Computed values

With a tunnelling model on r2SCAN (VASP, relaxed, spin orbit: False), we obtain for a-Ti0.50(Si,Ge)0.50/Si0.5Ge0.5 (contact sample 10, dopant: Sb on Ge, plane 4, site 3, NN: 2 Ge, 2 Si) a common logarithm of the specific contact resistance ρc in Ω·cm² of -9.49.
With a tunnelling model on r2SCAN (VASP, relaxed), we obtain for the indium dopant replacing silicon at site 4 of atomic plane 3 (coordinated by 4 Si) at the interface between silicon and amorphous Ti0.50Si0.50, sample 14 a common logarithm of the specific contact resistance ρc in Ω·cm² of -8.98.
With a tunnelling model on HSE06 + SOC, we obtain for B in a void on the film side of the a-Ti0.50Si0.50/Si interface (sample 4, site 2, coordinated by 1 Ti and 2 Si) a common logarithm of the specific contact resistance ρc in Ω·cm² of -8.47.
With a tunnelling model on HSE06 + SOC, we obtain for Ga for Ge in the film (site 13, with 8 Ti and 1 Si as neighbours) at a contact of amorphous Ti0.50(Si,Ge)0.50 on Si0.5Ge0.5, sample 3 a common logarithm of the specific contact resistance ρc in Ω·cm² of -8.79.
Calculations on P for Si in plane 3 (site 4, with 4 Si as neighbours) at a contact of amorphous Ti0.50Si0.50 on Si, sample 14 with a tunnelling model on r2SCAN (VASP, relaxed) yield a common logarithm of the specific contact resistance ρc in Ω·cm² of -9.33.
Calculations on As_Si in the film at the a-Ti0.33(Si,Ge)0.67/Si0.5Ge0.5 interface (sample 4, site 7, neighbors: 4 Ti, 2 Ge, 2 Si) with a tunnelling model on HSE06 + SOC yield a common logarithm of the specific contact resistance ρc in Ω·cm² of -8.95.
With a tunnelling model on r2SCAN (VASP, relaxed), we obtain for silicon contacted by amorphous Ti0.50Si0.50 (wide sample 7) with S in place of Si at site 8 of plane 4 (4 neighboring Si atoms) a common logarithm of the specific contact resistance ρc in Ω·cm² of -9.40.